| Formula | Symmetry | Case | Theory | Remark | Surface energy per unit area [J m⁻²] |
|---|---|---|---|---|---|
| MnNi₂Cu(100) surface | I4/mmm | slab thickness = 5.4 Å | r2SCAN meta-GGA | - | 2.10 |
| MgHg₄STe₄(100) surface | I4̄m2 | slab thickness = 4.5 Å | SG4 | doubtful: it includes the strain energy of another functional's geometry | 0.14 |
| Rh2Pt3 | I4/mmm | (110) surface, 5.8 Å film | BEEF-vdW | doubtful: it includes the strain energy of another functional's geometry | 2.00 |
| BaCuTeO₆(112̄0) surface | P312 | slab thickness = 10.3 Å | SevenNet-0 (machine-learned potential) | - | 0.71 |
| SrCa2Pd2 | P4/mbm | (100) surface, 3.9 Å film | TM | doubtful: it includes the strain energy of another functional's geometry | 0.82 |
| V5RhPt4 | P4/mmm | (110) surface, 3.8 Å film | HSE12s | doubtful: it includes the strain energy of another functional's geometry | 2.69 |
| Cu2CdGeS3Te | Cm | (010) surface, 7.9 Å film | HSE06 hybrid DFT | - | 0.37 |
| Mg₈ScPt₆(0001) surface | R3̄ | slab thickness = 10.8 Å | r²SCAN+SOC | doubtful: it includes the strain energy of another functional's geometry | 0.99 |
| Sn2Se3 | Pnma | (010) surface, 8.0 Å film | GGA-PBEsol | - | 0.33 |
| Nb₂WMo(110) surface | F4̄3m | slab thickness = 6.8 Å | SevenNet-0 (machine-learned potential) | - | 2.66 |
| CrSbS₃(001) surface | Pnma | slab thickness = 12.5 Å | mBEEF | doubtful: it includes the strain energy of another functional's geometry | 0.08 |
| delafossite CuAlO₂(112̄0) surface | R3̄m | slab thickness = 10.0 Å | HSE06 hybrid DFT | - | 1.34 |